First-principles data

Task: estimate the PET-OMat-S (machine-learned potential) result for Fe₇Co₂Al₃ (space group C2/m).
Answer: formation energy per atom -0.2 eV/atom

Q: What does PBEsol give for BaMgZnGa₂ (space group I4̄m2)?
A: The density of states N(E) averaged over approximately E_F ± 0.4 eV is 0.486 states/eV per atom.

Q: What does HSE06 give for Mg₆TeSe₅ (space group C2/m)?
A: The calculated band gap E_g is 1.7 eV.

Q: What does HSE06 give for Mo₁₆AgAu (space group C2/m) (on the lattice of Ta16AgAu) (remark: doubtful: a control may not isolate what it is meant to, or may not be quite as described)?
A: The density of states N(E) averaged over approximately E_F ± 0.4 eV is 0.697 states/eV per atom.

Task: estimate the r2SCAN result for Ti₄CrN₄ (space group I4/m) (+1.2% biaxial strain in the (001) plane).
Answer: net magnetization 0.2 μ_B/atom

Q: What does HSE06+D3 give for alpha-CF₄ (space group C2/c) (at 8 GPa)?
A: The calculated band gap E_g is 13.0 eV.

Task: estimate the LDA result for In₄Cd₃ (space group R3̄m) (at 1.5 GPa).
Answer: density of states N(E) averaged over approximately E_F ± 0.2 eV 0.389 states/eV per atom

Q: What does r2SCAN give for a sheet of Ge₂Bi₂Se₅ (-0.5% biaxial strain in its plane)?
A: The effective mass of electrons is 0.13 m₀.

Q: What does PET-OMat-S (machine-learned potential) give for Ti₅Fe (space group Cmmm)?
A: The incompressibility is 120 GPa.

Q: What does HSE06 give for PtAg₃Ga₄ (space group R3)?
A: The density of states N(E) averaged over approximately E_F ± 0.2 eV is 0.263 states/eV per atom.

Q: What does EAM (force field) give for Fe5Co2Ni (space group I4/mmm) (+1% biaxial strain in the (001) plane)?
A: The energy difference ΔE with respect to the unstrained lattice is 0.945 meV/atom and the direction-averaged in-plane stress σ_ip (positive for tension) is 1.331 GPa.

Task: estimate the PBEsol result for AgSc₄AlSe₈ (space group P4̄2m) (+2.4% uniaxial strain along [100], other dimensions held) (remark: doubtful).
Answer: hole conductivity effective mass (directional harmonic mean) 1.206 m₀